According to rev-vdW-DF2//r2SCAN+rVV10, the etch reaction 1/2 Y2O3(s) + 3 Hacnac(g) → Y(acnac)3(g) + 1.5 H2O(g) (acnac = 4-iminopent-2-en-2-olate) of Y$_2$O$_3$ (bulk) (Ia-3) (remark: only r2SCAN+rVV10 has a lab check's verdict) has an overall reaction energy per atom removed of 0.78 eV.

According to rev-vdW-DF2//r2SCAN+rVV10, the reaction Sn* + 4 F* + 3 Si(CH3)3(OCH3)(g) → Sn vacancy + SnF(OCH3)3(g) + 3 SiF(CH3)3(g) at a top Sn atom (originally bonded to 6 F) on (001) surface of SnF$_4$ (1.65 nm² cell) (remark: r2SCAN+rVV10 missed its lab check on which materials etch) has an overall reaction energy per atom removed of 2.50 eV.

According to ωB97M-V//r2SCAN+rVV10, the reaction Zn* + 2 F* + Htfac(g) → Zn vacancy + ZnF(tfac)(g) + HF(g) (tfac = trifluoroacetylacetonate) at a top Zn atom (originally bonded to 5 F) on (110) surface of ZnF$_2$ (1.65 nm² cell) (remark: r2SCAN+rVV10 missed its lab check on which materials etch) has an overall reaction energy per atom removed of 3.31 eV.

At the RPBE//r2SCAN+rVV10 level, the etch reaction CuCl(s) + PMe3(g) → CuCl(PMe3)(g) of CuCl (bulk) (F-43m) (remark: only r2SCAN+rVV10 has a lab check's verdict) shows an overall reaction energy per atom removed of -0.80 eV.

According to rev-vdW-DF2//r2SCAN+rVV10, the reaction Ga* + 3 F* + 2 CH3SH(g) → Ga vacancy + GaF(SCH3)2(g) + 2 HF(g) at a top Ga atom (originally bonded to 5 F) on fivefold site of GaF$_3$(01$\bar{1}$2) (2.01 nm² cell) (remark: r2SCAN+rVV10 missed its lab check on which materials etch) has an overall reaction energy per atom removed of 3.28 eV.

At the rev-vdW-DF2//r2SCAN+rVV10 level, the etch reaction SrF2(s) + HBr(g) → SrFBr(g) + HF(g) of bulk SrF2 (Fm-3m) (remark: only r2SCAN+rVV10 has a lab check's verdict) shows an overall reaction energy per atom removed of 3.86 eV.

According to ωB97M-V//r2SCAN+rVV10, the etch reaction NiF2(s) + HI(g) → NiFI(g) + HF(g) of NiF$_2$ (bulk) (P42/mnm) (remark: only r2SCAN+rVV10 has a lab check's verdict) has an overall reaction energy per atom removed of 2.79 eV.

According to ωB97M-V//r2SCAN+rVV10, the etch reaction MgF2(s) + en(g) → MgF2(en)(g) (en = ethylenediamine) of MgF$_2$ (bulk) (P42/mnm) (remark: only r2SCAN+rVV10 has a lab check's verdict) has an overall reaction energy per atom removed of 2.11 eV.

According to RPBE//r2SCAN+rVV10, the reaction Ba* + 2 F* + H(Me2amd)(g) → Ba vacancy + BaF(Me2amd)(g) + HF(g) (Me2amd = N,N'-dimethylacetamidinate) at a top Ba atom (originally bonded to 7 F) on (111) surface of BaF$_2$ (1.48 nm² cell) (remark: r2SCAN+rVV10 missed its lab check on which materials etch) has an overall reaction energy per atom removed of 5.05 eV.

According to rev-vdW-DF2//r2SCAN+rVV10, the reaction Zr* + 4 F* + THF(g) → ZrF4(THF)(g) at the added Zr atom (originally bonded to 6 F) on β-ZrF$_4$(100) carrying one extra ZrF$_4$ formula unit (1.54 nm² cell) (remark: not checked against measurements) has an overall reaction energy per atom removed of 0.45 eV.

At the HSE06-D3(BJ)//r2SCAN+rVV10 level, the reaction Zr* + 4 F* + 2 PMe3(g) → Zr vacancy + ZrF4(PMe3)2(g) at a top Zr atom (originally bonded to 6 F; already out on the surface, 6.4 Å from its lattice site) on fluorinated monoclinic ZrO$_2$($\bar{1}$11) surface at a F coverage of 18.0 nm⁻² (in a rebuilt form of the surface, 1.33 nm² cell) (remark: not checked against measurements; the surface has many rebuilt forms, and lower ones may exist; the surface is metastable, as it has a lower form) shows an overall reaction energy per atom removed of 0.83 eV.

At the RPBE//r2SCAN+rVV10 level, the reaction Hf* + 4 F* + TMEDA(g) → Hf vacancy + HfF4(TMEDA)(g) (TMEDA = tetramethylethylenediamine) at a top Hf atom (originally bonded to 6 F) on amorphous HfOF2 (1.39 nm² cell) (remark: not checked against measurements; one site of one small amorphous model) shows an overall reaction energy per atom removed of -0.23 eV.

According to r2SCAN+rVV10, the etch reaction LaF3(s) + PEt3(g) → LaF3(PEt3)(g) of LaF$_3$ (bulk) (P-3c1) has an overall reaction energy per atom removed of 3.60 eV.

According to ωB97M-V//r2SCAN+rVV10, the reaction Al* + 3 F* + DME(g) → Al vacancy + AlF3(DME)(g) (DME = 1,2-dimethoxyethane) at a top Al atom (originally bonded to 5 F) on 5-fold site of α-AlF$_3$(01$\bar{1}$2) (1.92 nm² cell) (remark: not checked against measurements) has an overall reaction energy per atom removed of 3.75 eV.

At the HSE06-D3(BJ)//r2SCAN+rVV10 level, the etch reaction InF3(s) + 3 CH3SH(g) → In(SCH3)3(g) + 3 HF(g) of InF$_3$ (bulk) (R-3c) (remark: only r2SCAN+rVV10 has a lab check's verdict) shows an overall reaction energy per atom removed of 2.00 eV.

At the HSE06-D3(BJ)//r2SCAN+rVV10 level, the reaction Cr* + 3 F* + HCl(g) → Cr vacancy + CrF2Cl(g) + HF(g) at a top Cr atom (originally bonded to 5 F) on CrF3(01-12) at its fivefold site (1.27 nm² cell) (remark: r2SCAN+rVV10 missed its lab check on which materials etch; includes a rearrangement of the surface) shows an overall reaction energy per atom removed of 5.64 eV.

At the RPBE//r2SCAN+rVV10 level, the reaction Ni* + Htfac(g) → Ni(tfac)(g) + 0.5 H2(g) (tfac = trifluoroacetylacetonate) at the added Ni atom (originally bonded to 3 Ni) on adatom on Ni(111) (1.30 nm² cell) (remark: not checked against measurements) shows an overall reaction energy per atom removed of 1.09 eV.

At the ωB97M-V//r2SCAN+rVV10 level, the reaction Sn* + 4 F* + 3 Hacnac(g) → Sn vacancy + SnF(acnac)3(g) + 3 HF(g) (acnac = 4-iminopent-2-en-2-olate) at a top Sn atom (originally bonded to 5 O and 1 F) on rutile SnO$_2$(110) fluorinated to a coverage of 9.3 F atoms/nm² (1.29 nm² cell) (remark: r2SCAN+rVV10 missed its lab check on which materials etch; sensitive to the slab's thickness) shows an overall reaction energy per atom removed of 5.66 eV.

At the HSE06-D3(BJ)//r2SCAN+rVV10 level, the reaction Mn* + 2 Cl* + N2H4(g) → Mn vacancy + MnCl2(N2H4)(g) at a top Mn atom (originally bonded to 5 Cl) on MnCl2(10-14) (1.58 nm² cell) (remark: not checked against measurements) shows an overall reaction energy per atom removed of 1.89 eV.

At the HSE06-D3(BJ)//r2SCAN+rVV10 level, the etch reaction PdCl2(s) + 2 HNMe2(g) → Pd(NMe2)2(g) + 2 HCl(g) of bulk PdCl2 (Pnnm) (remark: only r2SCAN+rVV10 has a lab check's verdict) shows an overall reaction energy per atom removed of 4.02 eV.

According to rev-vdW-DF2//r2SCAN+rVV10, the reaction Y* + 3 F* + 3 H(Me2amd)(g) → Y vacancy + Y(Me2amd)3(g) + 3 HF(g) (Me2amd = N,N'-dimethylacetamidinate) at a top Y atom (originally bonded to 8 F) on (010) surface of YF$_3$ (1.66 nm² cell) (remark: r2SCAN+rVV10 missed its lab check on which materials etch) has an overall reaction energy per atom removed of 6.73 eV.

At the RPBE//r2SCAN+rVV10 level, the reaction La* + 3 Cl* + Hdmae(g) → La vacancy + LaCl2(dmae)(g) + HCl(g) (dmae = 2-dimethylaminoethoxide) at a top La atom (originally bonded to 8 Cl) on (10$\bar{1}$0) surface of LaCl$_3$ (1.96 nm² cell) (remark: r2SCAN+rVV10 missed its lab check on which materials etch) shows an overall reaction energy per atom removed of 2.21 eV.

According to RPBE//r2SCAN+rVV10, the reaction Ti* + 4 F* + HCOOH(g) → Ti vacancy + TiF3(HCOO)(g) + HF(g) at a top Ti atom (originally bonded to 4 O and 2 F) on fluorinated anatase TiO2(101), with 10.3 F per nm² (1.16 nm² cell) (remark: r2SCAN+rVV10 missed its lab check on which materials etch) has an overall reaction energy per atom removed of 1.80 eV.

According to HSE06-D3(BJ)//r2SCAN+rVV10, the reaction Zr* + 4 F* + 4 CH3OH(g) → Zr(OCH3)4(g) + 4 HF(g) at the added Zr atom (originally bonded to 6 F) on β-ZrF$_4$(100) carrying one extra ZrF$_4$ formula unit (1.54 nm² cell) (remark: r2SCAN+rVV10 missed its lab check on which materials etch) has an overall reaction energy per atom removed of 3.37 eV.

According to RPBE//r2SCAN+rVV10, the etch reaction CuCl2(s) + PEt3(g) → CuCl2(PEt3)(g) of CuCl$_2$ (bulk) (C2/m) (remark: only r2SCAN+rVV10 has a lab check's verdict) has an overall reaction energy per atom removed of -0.88 eV.

At the RPBE//r2SCAN+rVV10 level, the reaction Zn* + 2 F* + 2 Hacnac(g) → Zn vacancy + Zn(acnac)2(g) + 2 HF(g) (acnac = 4-iminopent-2-en-2-olate) at a top Zn atom (originally bonded to 4 F and 1 O) on fluorinated w-ZnO(10$\bar{1}$0) (11.9 F/nm²) (1.34 nm² cell) (remark: r2SCAN+rVV10 missed its lab check on which materials etch; the surface is metastable, as it has a lower form) shows an overall reaction energy per atom removed of 1.04 eV.

According to rev-vdW-DF2//r2SCAN+rVV10, the etch reaction CaF2(s) + CO(g) → CaF2(CO)(g) of CaF$_2$ (bulk) (Fm-3m) (remark: only r2SCAN+rVV10 has a lab check's verdict) has an overall reaction energy per atom removed of 3.77 eV.

According to r2SCAN+rVV10, the reaction In* + 3 F* + 2 CH3OH(g) → In vacancy + InF(OCH3)2(g) + 2 HF(g) at a top In atom (originally bonded to 3 O and 3 F) on fluorinated bixbyite In2O3(111), with 3.4 F per nm² (1.78 nm² cell) (remark: this method missed its lab check on which materials etch) has an overall reaction energy per atom removed of 7.27 eV.

According to HSE06-D3(BJ)//r2SCAN+rVV10, the reaction Sc* + 3 F* + iPrOH(g) → Sc vacancy + ScF2(OiPr)(g) + HF(g) at a top Sc atom (originally bonded to 5 F) on fivefold site of ScF$_3$(100) (1.62 nm² cell) (remark: r2SCAN+rVV10 missed its lab check on which materials etch; includes a rearrangement of the surface; the vacancy's form may be peculiar to r2SCAN+rVV10) has an overall reaction energy per atom removed of 6.27 eV.